When Sb on Ga's site in β-Ga2O3 (space group C2/m) (on the Ga site with 6 O neighbours at a mean 2.00 Å, net spin 1 μB at charge +1 and 0 μB at charge 0) is calculated with DD-r²SCAN (remark: one charge is never the lowest (negative U); the host also self-traps holes; such barriers missed their lab check, and real ones can be far lower), the classical hole-capture energy barrier from the crossing of the configuration-coordinate curves, initial charge 0 is 1.83 eV and the Marcus-theory energy barrier to hole capture, initial charge 0 is 1.56 eV.